Calculated properties

Formula & Space group & Method & Result \\
\hline
K4Np3Se8Tl & No. 166 & r2SCAN+rVV10 & states at Fermi level with spin-orbit coupling 0.46 per eV per atom \\
Ta6W5Ru & Immm & r2SCAN & states at Fermi level with spin-orbit coupling 0.44 per eV per atom; cohesive energy with spin-orbit coupling 7.62 eV/atom \\